Simulation summary

r²SCAN gives a Ga atom (bonded to 4 O; 2.88 Å from the defect) at interstitial H (charge -1; as a hydroxyl; nearest metals Ga at 2.4 Å, Ga at 2.5 Å, Ga at 2.7 Å, In at 2.8 Å and Ga at 2.9 Å) in amorphous InGaZnO4 (remark: not checked against measurements; a learned potential made the glass; it may ionize in a larger cell; metals trap two of the electrons, and in HSE06 such forms are almost never as stable as charge +1; without the cell's charged background, about 0.2 eV higher per unit of positive charge; with the core hole its sign may differ) an initial-state contribution to the Ga 1s binding energy shift from the average over Ga atoms in the defect-free film of 0.02 eV and an initial-state gallium 1s core-electron binding energy minus that of the same atom without the defect of 0.08 eV.